Calculated properties

* LaPbO2Cl [#11], substitutional Zr impurity at the La site, on 1 of 6 sublattice sites: PET-OMat-S+D3(BJ) (machine-learned potential) substitution energy 1.10 eV
* YPt2Cu(1 0 0) surface [#139], slab thickness = 4.1 Å: r²SCAN+SOC surface energy 1.56 J/m²
* Pd7AgSe2 [#139], neutral Pd vacancy (12-fold site), 30 atoms/cell: DFT-r2SCAN mean outward shift of the defect site's first shell of neighbours -0.007 Å, largest shift of a host atom 0.069 Å
* Au2Cu8Ge [C2/m], (100) surface, 12.6 Å film: DFT-PBEsol density of states within about 0.2 eV of the Fermi level 0.354 states/eV per atom
* MgCu5 [C2/m], (100) surface, 3.9 Å film: r²SCAN+D3(BJ)-ATM density of states within about 0.2 eV of the Fermi level 0.314 states/eV per atom
* Sr2CaP2O8 [#166]: DFT-r2SCAN formation energy -3.19 eV per atom
* SrRh2O6 [P-31m], (11-20) surface, 7.8 Å film: DFT-PBEsol (remark: doubtful) surface energy 1.11 J/m²
* Sc2TaC2 [#15]: r²SCAN+D3(BJ)-ATM volume 14.4 Å³ per atom
* Li4Nb4SO7 [Cm]: DFT-PBEsol calculated band gap 1.35 eV
* Hf2AlN MAX phase: AM05 density of states within about 0.4 eV of the Fermi level 0.341 states/eV per atom
* ordered Hg0.6Zn0.4Te(11-20) surface [#160], slab thickness = 9.0 Å: DFT-HSE06 ionization energy 5.50 eV
* Al6C3N2 [#166], substitutional H impurity at the C site (4-fold site), on 1 of 9 sublattice sites: DFT-PBEsol (remark: doubtful) substitution energy 1.69 eV
* NbAu4Ag [P4/mmm]: MACE-MPA-0 (machine-learned potential) volume 17.9 Å³ per atom
* Ba2MgF6 [P-3m1], (10-10) surface, 14.9 Å film: DFT-HSE06 mean distance to the nearest neighbour 2.155 Å, distance between the film's outermost nuclei 13.44 Å, shortest distance between two atoms 1.935 Å
* KAgF6 [R-3m], Cd substituting for Ag, 1 in 4: DFT-r2SCAN net spin moment of the cell 2.999 μB, largest spin moment on one atom 0.381 μB
* LaIr2Al2, (100) film, about 8 Å thick (on the ordered crystal's own axes): DFT-r2SCAN density of states within about 0.2 eV of the Fermi level 0.566 states/eV per atom
* Sc2Bi2Sb2Te9, 2D slab: HSEsol electron affinity 4.14 eV
* Nb2W3Si3C8 [#156]: HSEsol bulk modulus 235 GPa
* NiIn2(0 1 0) surface [#70], slab thickness = 9.4 Å: DFT-PBEsol surface energy 0.91 J/m²
* NaCl-type cadmium selenide, substitutional Ru impurity at the Cd site, Ru doping level: 12.5%: LAK calculated gap between filled and empty levels 0.000 eV
* LiRaAgAs2 [#119]: DFT-HSE06 density of states within about 0.4 eV of the Fermi level 0.086 states/eV per atom
* TaW2MoP4 [P3m1]: DFT-r2SCAN density of states within about 0.4 eV of the Fermi level 0.395 states/eV per atom
* Cd4Hg2SeSTe4 [#21]: revTPSS (remark: doubtful: it includes the strain energy of another functional's geometry) formation energy -0.32 eV per atom
* NaHgF3 [#161]: MS0 (remark: doubtful) hole mass (harmonic mean over directions) 2.155 m_e
* Au2Cu3, slab model of the (001) surface, thickness of about 15 Å, with substitution of the outermost Au by Pd: DFT-HSE06 density of states within about 0.2 eV of the Fermi level 0.255 states/eV per atom
* YScRuAg(1 1 0) surface [#99], slab thickness = 7.0 Å: DFT-HSE06 density of states within about 0.2 eV of the Fermi level 0.587 states/eV per atom
* YTaN2 [#194]: r²SCAN+SOC density of states within about 0.2 eV of the Fermi level 0.023 states/eV per atom
* Ga5AlP4As2 [Pm]: PET-OMAD-S (machine-learned potential) formation energy -0.39 eV per atom
* MgScS2(11-20) surface [#166], slab thickness = 10.8 Å: r²SCAN+D3(BJ)-ATM surface energy 1.27 J/m²
* Ti2Se(1 0 0) surface [#12], slab thickness = 6.9 Å: DFT (LDA) density of states within about 0.2 eV of the Fermi level 1.411 states/eV per atom
* TiMn2Al [#123], neutral Ti-on-Al antisite defect, relative to the pure elements, supercell of 32 atoms: DFT-r2SCAN (remark: doubtful) formation energy 0.91 eV
* FePt2Ga [I4/mmm]: DFT-PBEsol magnetic moment 0.83 μB per atom